Q: What does DFT (r2SCAN) give for monoclinic AgTa2Te4 (#6)?
A: The G is 25 GPa and the Young's modulus is 65 GPa.

Q: What does the Bethe-Salpeter equation for an X-ray absorption spectrum (on r2SCAN's bands) give for rhombohedral Al2(CN2)3 (#167)?
A: The BSE absorption cross-section at the first C K-edge peak is 8.00 Mb.